Computed values

tetragonal Ag$_2$MgGeS$_4$ in I$\bar{4}$, tetragonal
functional: ensemble Monte Carlo (on r2SCAN's valleys corrected by HSE06)
average electron velocity over the first 50 nm at 100 kV/cm: 1.90 10⁷ cm/s
electron drift velocity v$_d$ at E = 100 kV/cm: 1.43 10⁷ cm/s

zinc-blende GeSi in F-43m
functional: perturbation theory for phonon-assisted absorption (PBEsol, moved to HSE06's band edges)
10 K absorption coefficient for phonon-assisted transitions at hν − E$_g$ = 0.2 eV: 22.2 per cm
phonon-assisted optical absorption coefficient just above the band gap: 57.2 per cm

monoclinic InGa$_2$AlO$_6$ in C2/c, monoclinic
functional: r2SCAN meta-GGA
density ρ: 5.69 g/cm^3
ΔE vs. competing phases: 38 meV per atom
cohesive energy: 5.17 eV atom⁻¹

trigonal Li$_2$ZnSe$_2$ in P3m1, trigonal
functional: r2SCAN meta-GGA
theoretical electronic band gap: 2.04 eV

orthorhombic La$_2$CdN in Cmcm, orthorhombic
functional: r2SCAN meta-GGA
RMS Fermi velocity v$_F$,rms: 4.04 10⁵ m/s
plasma frequency along the a axis: 3.64 eV
ħω_p,b: 1.88 eV
plasma frequency along the c axis: 3.32 eV

monoclinic Zn$_3$Ta$_2$O$_8$ in C2/c, monoclinic
functional: r2SCAN, of the electrons alone, at long wavelengths
double refraction: 0.071
refr. index: 2.039

Sr3WN3 in P63/m
functional: r2SCAN meta-GGA
remark: with spin-orbit coupling
ΔE vs. competing phases: 41 meV per atom

orthorhombic Sn$_3$SiO$_8$(001) slab in Immm, orthorhombic
functional: r2SCAN meta-GGA
surface formation energy: 1.17 J/m^2

orthorhombic Ca$_3$Bi$_2$O in Cmcm, orthorhombic
functional: r2SCAN+rVV10
energy width ΔE of the transparent range above the lowest plasmon resonance: 0.01 eV
spectral width of the hyperbolic region: 2.22 eV
chroma √(a*² + b*²): 20
lightness L*: 70
redness (a*): -6
b*: 19

Mo3Ru in Pm-3n
functional: r2SCAN meta-GGA
total magnetic moment per atom: 0.00 Bohr magnetons per atom

tetragonal TaBO$_4$ in I4$_1$/amd, tetragonal
functional: HSE06 hybrid DFT
theoretical electronic band gap: 5.25 eV

tetragonal Ca$_5$Si$_2$Sb in I4/mcm, tetragonal
functional: r2SCAN meta-GGA
shear modulus G: 34 GPa
modulus of elasticity: 81 GPa

triclinic Y$_2$CuGe$_4$O$_{12}$(110) slab in P$\bar{1}$, triclinic
functional: r2SCAN meta-GGA
valence band maximum below the vacuum level: 6.17 eV

tetragonal Sr$_2$ZnMoO$_6$ in I4/m, tetragonal
functional: ensemble Monte Carlo (on r2SCAN's valleys corrected by HSE06)
remark: with imaginary phonons left out, with couplings borrowed from higher states
electron drift velocity v$_d$ at E = 300 kV/cm: 0.35 10⁷ cm/s

monoclinic CaGa$_6$Te$_{10}$ in C2, monoclinic
functional: r2SCAN+rVV10
theoretical electronic band gap: 1.25 eV

sulvanite-type Cu$_3$TaS$_4$, temperature: 300, mass of: Cu, mass: 32.0
functional: Boltzmann equation in r2SCAN, with Cu's mass set to 32
wave-like tunneling fraction of the lattice thermal conductivity at room temperature from the Boltzmann transport equation in r2SCAN with the mass of one element altered: 2.22 %
relative weight of four-phonon processes in the scattering of heat-conducting phonons at room temperature after changing the mass of one atomic species (r2SCAN Boltzmann transport): 10.3 %
phonon mean free path at 50% cumulative lattice thermal conductivity at room temperature (BTE, r2SCAN, one element's mass changed): 41.9 nm
r2SCAN phonon thermal conductivity in the a direction at room temperature from Boltzmann transport theory with one element's mass artificially altered: 6.10 W/mK
b-direction κ$_{ph}$ at room temperature from the Peierls–Boltzmann equation at the r²SCAN level, with one element assigned a different atomic mass: 6.10 W/mK
lattice thermal conductivity along the c axis at room temperature (BTE, r2SCAN, one element's mass modified): 6.10 W/mK

orthorhombic Y$_2$ZrO$_5$ in Pnma, orthorhombic
functional: r2SCAN meta-GGA
bulk elastic modulus: 187 GPa

orthorhombic SrNb$_8$O$_{14}$ in Pbam, orthorhombic
functional: AMSET without the carriers' screening of phonons (r2SCAN's bands fitted to HSE06's, with spin-orbit coupling)
AMSET hole drift mobility at T = 600 K: 1 cm²/Vs
AMSET-calculated p-type power factor maximized over carrier concentration at 600 K: 2.4 μW/(cm K²)
thermoelectric power from AMSET for 10¹⁹ holes/cm³ at 600 K: 568 μV/K
peak p-type ZT at 600 K with an assumed lattice thermal conductivity: 0.14
second-best-axis μ$_p$ at 600 K computed with AMSET: 0.0 cm²/Vs
polar optical phonon scattering rate of holes in the pure crystal at 600 K: 353.1 per ps

tetragonal HfNi$_2$Si$_2$ in I4/mmm, tetragonal
functional: r2SCAN meta-GGA
cell volume per atom: 13.3 Å³ per atom

orthorhombic Ba$_2$PtAl in Amm2, orthorhombic, spin-orbit: if heavy
functional: Eliashberg theory (on r2SCAN's linear response, with PBEsol's spin-orbit correction)
r2SCAN superconducting transition temperature from isotropic Eliashberg theory including any spin-orbit correction: 1.8 K
anisotropic Eliashberg T$_c$ (r2SCAN, with any spin-orbit correction): 1.9 K
EPC constant λ (r2SCAN, SOC-corrected where applicable): 0.70
logarithmic average phonon frequency ω$_{log}$ in r2SCAN, including any spin-orbit correction: 6.5 meV
Sommerfeld constant from r2SCAN with any spin-orbit coupling correction included: 13.37 mJ/(mol K²)
defect-free London length λ$_L$ calculated with r2SCAN, including the spin-orbit correction if any: 84 nm

tetragonal Ag$_2$CdSiTe$_4$ in I$\bar{4}$, tetragonal
functional: r2SCAN+rVV10
shear modulus G: 14 GPa
modulus of elasticity: 38 GPa

tetragonal Ni$_5$Zn$_2$Si in I4/mmm, tetragonal
functional: r2SCAN meta-GGA
bulk elastic modulus: 195 GPa

scheelite-type ScVO4 in I41/a
functional: r2SCAN meta-GGA
ε$_{inf}$: 5.53
lowest zone-centre optical mode frequency: 185 1/cm
maximum phonon frequency ω$_{max}$ at Γ (with NAC): 914 1/cm
mean polar phonon frequency: 262 1/cm

monoclinic Ag$_2$Ga$_2$TeSe$_3$(30$\bar{1}$) slab in C2, monoclinic
functional: r2SCAN+rVV10
surface formation energy: 0.49 J/m^2